{"formula": "Bi4As2Se3", "sg": "P-3m1", "case": "+1.5% uniaxial strain along [1-100]", "xc": "HSE06+D3", "a-axis lattice constant [Å]": 4.199, "c lattice constant [Å]": 16.66, "ρ [g/cc]": 8.055, "average distance from each atom to its closest neighbor [Å]": 2.874, "distance from selenium to the closest atom in its first coordination shell [Å]": 2.832, "longest Se–neighbour distance in the first coordination sphere [Å]": 3.083}
{"formula": "tantalum(IV) sulfide", "sg": "R-3m", "case": "at 2 GPa", "xc": "r²SCAN+D3(BJ)", "a-axis lattice constant [Å]": 3.339, "c lattice constant [Å]": 17.66, "ρ [g/cc]": 7.159, "average distance from each atom to its closest neighbor [Å]": 2.457, "distance from tantalum to the closest atom in its first coordination shell [Å]": 2.457, "longest Ta–neighbour distance in the first coordination sphere [Å]": 2.457, "expt.": "TaS2 (phase not stated) at ambient pressure: density 6.9 g/cm³"}
{"formula": "Hf2WS2Se4", "sg": "P3m1", "case": "+1.2% uniaxial strain along [1-100]", "xc": "rev-vdW-DF2", "a-axis lattice constant [Å]": 3.504, "c lattice constant [Å]": 19.74, "ρ [g/cc]": 7.348, "average distance from each atom to its closest neighbor [Å]": 2.598, "distance from tungsten to the closest atom in its first coordination shell [Å]": 2.493, "longest W–neighbour distance in the first coordination sphere [Å]": 2.511}
{"formula": "TaNi7", "sg": "P-6m2", "xc": "r2SCAN", "a-axis lattice constant [Å]": 5.050, "c lattice constant [Å]": 4.079, "ρ [g/cc]": 10.91, "average distance from each atom to its closest neighbor [Å]": 2.476}
{"formula": "Ti2GaC MAX phase", "case": "-1.5% biaxial strain in the (11-20) plane", "xc": "r2SCAN", "a-axis lattice constant [Å]": 3.042, "c lattice constant [Å]": 13.16, "ρ [g/cc]": 5.527, "average distance from each atom to its closest neighbor [Å]": 2.261, "distance from carbon to the closest atom in its first coordination shell [Å]": 2.088, "longest C–neighbour distance in the first coordination sphere [Å]": 2.109, "expt.": "unstrained Ti2GaC (MAX phase, P63/mmc): a = 3.07, c = 13.52 Å"}
{"formula": "CrPtPdNi", "sg": "P2/m", "xc": "PBEsol", "a-axis lattice constant [Å]": 4.521, "unit-cell parameter b [Å]": 2.690, "c lattice constant [Å]": 4.646, "ρ [g/cc]": 12.87, "average distance from each atom to its closest neighbor [Å]": 2.630, "interaxial angle β in the conventional cell [deg]": 109.7}
{"formula": "La2CoCuO6", "sg": "R-3", "xc": "r2SCAN", "a-axis lattice constant [Å]": 5.503, "c lattice constant [Å]": 13.10, "ρ [g/cc]": 7.194, "average distance from each atom to its closest neighbor [Å]": 2.020}
{"formula": "cubic cobalt monogermanide", "case": "-0.75% biaxial strain in the (111) plane", "xc": "r2SCAN", "a-axis lattice constant [Å]": 4.564, "ρ [g/cc]": 9.190, "average distance from each atom to its closest neighbor [Å]": 2.353, "distance from cobalt to the closest atom in its first coordination shell [Å]": 2.349, "longest Co–neighbour distance in the first coordination sphere [Å]": 2.823, "relative change in the (111) interplanar spacing [%]": 0.563, "expt.": "unstrained CoGe (B20 (FeSi type), P213): a = 4.631 Å (X-ray powder diffraction); unstrained CoGe (Ni3Sn4 type, C2/m): density 8.24 g/cm³ (pycnometric)"}